Simulation summary

Crystal  Symmetry  System  experiment  Functional  Remark  Result
magnesium aluminum selenide Mg$_{3}$Al$_{2}$Se$_{6}$  R3  neutral Al on the Mg site ($\mathrm{Al_{Mg}}$), supercell of 33 atoms  -  HSEsol  doubtful: the moment doesn't fit the electron count, so bands are partly filled on this k-mesh  theoretical maximum gap around the Fermi energy 2.298 eV; theoretical HOMO-LUMO gap 0.000 eV; net spin magnetisation per cell 0.503 Bohr magnetons; largest single-site spin moment (m$_{max}$) 0.115 Bohr magnetons
rubidium potassium copper phosphide Rb$_{3}$KCu$_{2}$P$_{2}$  Pm  -  -  evGW@r2SCAN  -  theoretical maximum gap around the Fermi energy 2.017 eV; theoretical HOMO-LUMO gap 2.017 eV
YAgS2  P212121  Zr substituting for Y, 12.5% Zr  -  DFT-HSE06  -  theoretical maximum gap around the Fermi energy 1.965 eV; theoretical HOMO-LUMO gap 0.000 eV
BiIn$_{2}$SbTe$_{6}$  -  neutral In on the Te site ($\mathrm{In_{Te}}$) (site 4 of 6) in a sheet, supercell of 20 atoms  -  DFT-r2SCAN  -  theoretical maximum gap around the Fermi energy 0.295 eV; theoretical HOMO-LUMO gap 0.000 eV
GaAl$_{7}$P$_{7}$As  Cm  Si atom occupying an Al lattice site ($\mathrm{Si_{Al}}$) (site 5 of 7), with 3.57% silicon  -  DFT-HSE06  -  theoretical maximum gap around the Fermi energy 2.101 eV; theoretical HOMO-LUMO gap 0.000 eV
NaCl-type SrO  -  Ir atom occupying a Sr lattice site ($\mathrm{Ir_{Sr}}$), site fraction 1/27  undoped SrO (Fm-3m): band gap = 5.8 eV  B3PW91  doubtful  theoretical maximum gap around the Fermi energy 1.711 eV
ordered Ba$_{0.25}$Ca$_{0.75}$Se  P6$_{3}$/mmc  neutral interstitial Ca ($\mathrm{Ca_{i}}$), supercell of 48 atoms  -  DFT-HSE06  doubtful: the moment doesn't fit the electron count, so bands are partly filled on this k-mesh  theoretical maximum gap around the Fermi energy 1.550 eV; theoretical HOMO-LUMO gap 0.000 eV; net spin magnetisation per cell 1.5 Bohr magnetons; largest single-site spin moment (m$_{max}$) 0.078 Bohr magnetons
TlTaF6  R-3m  neutral F vacancy, 24-atom cell  -  GW (G₀W₀@r2SCAN)  -  theoretical maximum gap around the Fermi energy 3.998 eV; theoretical HOMO-LUMO gap 3.411 eV
ZrBrCl  -  sheet  -  DFT-HSE06  -  theoretical maximum gap around the Fermi energy 1.494 eV; theoretical HOMO-LUMO gap 1.494 eV
lithium molybdenum sulfide LiMoS$_{2}$  P$\bar{1}$  neutral S on the Li site ($\mathrm{S_{Li}}$) (site 2 of 2), supercell of 32 atoms  -  DFT-HSE06  -  theoretical maximum gap around the Fermi energy 1.274 eV; theoretical HOMO-LUMO gap 0.000 eV
Nb$_{4}$Pt$_{5}$Sn$_{5}$ intermetallic  P1  Zn atom occupying a Pt lattice site ($\mathrm{Zn_{Pt}}$) (7-fold site), site fraction 1/10  -  DSH  doubtful: the moment doesn't fit the electron count, so bands are partly filled on this k-mesh  theoretical maximum gap around the Fermi energy 0.426 eV; theoretical HOMO-LUMO gap 0.000 eV; net spin magnetisation per cell 1 Bohr magnetons; largest single-site spin moment (m$_{max}$) 0.539 Bohr magnetons
AcZn2PN4  I-42m  As substituting for N, 1 in 16  -  DFT-PBEsol  -  theoretical maximum gap around the Fermi energy 1.388 eV; theoretical HOMO-LUMO gap 1.388 eV
In7HgP4As4  P1  close pair  -  DFT-HSE06  -  theoretical maximum gap around the Fermi energy 0.430 eV; theoretical HOMO-LUMO gap 0.000 eV
Zn$_{10}$S$_{2}$TeSe$_{7}$  C2  intermediate defect pair  -  DD-RSH-CAM+SOC  -  theoretical maximum gap around the Fermi energy 2.590 eV; theoretical HOMO-LUMO gap 2.590 eV
trirutile LiNbWO$_{6}$  -  neutral W on the Li site ($\mathrm{W_{Li}}$), supercell of 36 atoms  -  DFT-HSE06  -  theoretical maximum gap around the Fermi energy 1.684 eV; theoretical HOMO-LUMO gap 0.000 eV
Sr$_{2}$OTe  P4/nmm  -  -  r2SCAN+rVV10  -  theoretical maximum gap around the Fermi energy 2.308 eV; theoretical HOMO-LUMO gap 2.308 eV
palladium zinc oxide Pd$_{3}$ZnO$_{6}$  Cmmm  neutral interstitial Zn ($\mathrm{Zn_{i}}$), supercell of 40 atoms  -  DFT-HSE06  -  theoretical maximum gap around the Fermi energy 0.838 eV; theoretical HOMO-LUMO gap 0.000 eV
Cd7HgSe7Te  P3m1  neutral Hg-on-Se antisite (site 6 of 7), 48-atom cell  -  DFT-HSE06  -  theoretical maximum gap around the Fermi energy 0.711 eV; theoretical HOMO-LUMO gap 0.000 eV
Y2MnZrS6  R3  neutral S vacancy (site 2 of 2), 30-atom cell  -  DFT-PBEsol  -  theoretical maximum gap around the Fermi energy 0.263 eV; theoretical HOMO-LUMO gap 0.000 eV
lead hafnium tin oxide Pb$_{3}$Hf$_{2}$SnO$_{9}$  P3m1  Au atom occupying a Pb lattice site ($\mathrm{Au_{Pb}}$) (site 3 of 3), site fraction 1/9  -  DFT-HSE06  doubtful  theoretical maximum gap around the Fermi energy 2.102 eV
ordered Cd$_{0.25}$Hg$_{0.75}$Se  I$\bar{4}$2m  -  -  HISS  -  theoretical maximum gap around the Fermi energy 0.430 eV; theoretical HOMO-LUMO gap 0.430 eV
Ac3O4I  P4/mmm  neutral O interstitial, 32-atom cell  -  revPBE0  -  theoretical maximum gap around the Fermi energy 3.282 eV; theoretical HOMO-LUMO gap 3.282 eV
sodium ruthenium hydride Na$_{4}$RuH$_{6}$  R$\bar{3}$c  Mn atom occupying a Ru lattice site ($\mathrm{Mn_{Ru}}$), site fraction 1/4  -  DFT-HSE06  doubtful  theoretical maximum gap around the Fermi energy 2.427 eV
cesium rubidium copper arsenide CsRb$_{3}$Cu$_{2}$As$_{2}$  Pm  Sn atom occupying an As lattice site ($\mathrm{Sn_{As}}$) (9-fold site), with 25% tin  -  DD-r2SCANH  -  theoretical maximum gap around the Fermi energy 1.138 eV; theoretical HOMO-LUMO gap 1.138 eV; net spin magnetisation per cell 1 Bohr magnetons; largest single-site spin moment (m$_{max}$) 0.174 Bohr magnetons
ordered In$_{0.625}$Ga$_{0.375}$N  Pm  neutral Ga on the In site ($\mathrm{Ga_{In}}$) (site 3 of 5), supercell of 32 atoms  -  DD-r2SCANH  -  theoretical maximum gap around the Fermi energy 1.481 eV; theoretical HOMO-LUMO gap 1.481 eV
BaI$_{2}$O$_{6}$  C2/c  Cl atom occupying an O lattice site ($\mathrm{Cl_{O}}$) (site 3 of 3), site fraction 1/24  -  DFT-HSE06  -  theoretical maximum gap around the Fermi energy 1.672 eV; theoretical HOMO-LUMO gap 1.549 eV; net spin magnetisation per cell 1 Bohr magnetons; largest single-site spin moment (m$_{max}$) 0.149 Bohr magnetons
W$_{3}$MoS$_{3}$Se$_{5}$  Pm  -  -  vdW-DF2  -  theoretical maximum gap around the Fermi energy 0.899 eV; theoretical HOMO-LUMO gap 0.899 eV
calcium manganese selenide Ca$_{5}$MnSe$_{6}$  C2/m  Sb atom occupying a Se lattice site ($\mathrm{Sb_{Se}}$) (site 2 of 2), site fraction 1/18  -  N12  -  theoretical maximum gap around the Fermi energy 0.288 eV; theoretical HOMO-LUMO gap 0.153 eV
Sn$_{2}$Ge$_{4}$SeTe$_{5}$  P1  neutral Te vacancy ($\mathrm{V_{Te}}$) (site 3 of 5), supercell of 24 atoms  -  DFT-HSE06  -  theoretical maximum gap around the Fermi energy 0.230 eV; theoretical HOMO-LUMO gap 0.000 eV
H2NiSeO5  C2/c  neutral O vacancy (next to 2 H), 36-atom cell  -  GW (G₀W₀@r2SCAN)  -  theoretical maximum gap around the Fermi energy 5.327 eV; theoretical HOMO-LUMO gap 5.327 eV
vysotskite (PdS)  -  -  band gap = 1.6 eV  CAM-B3LYP  -  theoretical maximum gap around the Fermi energy 3.433 eV; theoretical HOMO-LUMO gap 3.433 eV
MgZn7S4Se4  P1  -  -  M06-2X  -  theoretical maximum gap around the Fermi energy 5.501 eV; theoretical HOMO-LUMO gap 5.501 eV